r2SCAN run on monoclinic SrMo2O12As2 in No. 14 finished: electronic permittivity by r2SCAN = 3.58
r2SCAN run on double perovskite TaLa2NaO6 finished: electronic permittivity by r2SCAN = 4.22
r2SCAN run on orthorhombic CsSbTeO6 in No. 74 finished: electronic permittivity by r2SCAN = 3.61
r2SCAN run on MgHg4Te5 in I-4m2 finished: electronic permittivity by r2SCAN = 12.90